First-principles data

Compound; System; Method; Result
aqueous PH(O)(OCH2CH3)-OCH2CH3; before any attack on the bond shown by the dash; ωB97M-V/SMD//B3LYP-D4; "Wiberg bond index of the P–O bond to the leaving group 0.76; intrinsic atomic orbital (IAO) charge on the P center 1.97 e; leaving O atom charge (IAO) -0.73 e; HOMO eigenvalue -11.055 eV; lowest virtual orbital energy εL (possibly a diffuse state) 1.155 eV"
the intermediate in the aqueous cleavage of the P-O bond of PO(OH)2-OSi(OH)3 (a cluster model of phosphosilicate glass) by HF2⁻; "3 further explicit waters, etchant at 1 mol/L, associative path; at this point: adduct"; ωB97M-V/SMD//B3LYP-D4; "Wiberg bond index of the P–O bond to the leaving group 0.60; intrinsic atomic orbital (IAO) charge on the P center 2.25 e; leaving O atom charge (IAO) -1.02 e; Wiberg bond index (WBI) for the new P-F bond 0.43"